{"formula": "Si•(O₂Si) dangling bond near the Si(001)/SiO2 boundary in interface model 2", "case": "0.9 Å into the amorphous SiO2 from interface 1, total charge 0, reaction: Si• + H2 → Si-H + H", "xc": "LC-ωPBE", "remark": "one path at one site in one model; an end point may not be fully relaxed; the same calculation in HSE06 missed its lab check", "forward reaction barrier [eV]": 0.80, "reverse activation energy [eV]": 0.11, "reaction energy (negative = exothermic) [eV]": 0.68}